monoclinic ZrO2 (space group P2_1/c), (Ge(Zr) + Sr(Zr)) complex, charge -1, spin 1/2, about C1 symmetry, nucleus: Zr with 7 O at 2.00 to 2.36 Å, 2.15 Å from the atom with the most spin; DD-PBE0 on HSE06 geometries (remark: this charge is never the stable one; the isotropic part is numerically unsure by about 3 MHz; the isotropic part lacks core polarization); a_iso(⁹¹Zr) 12.6 MHz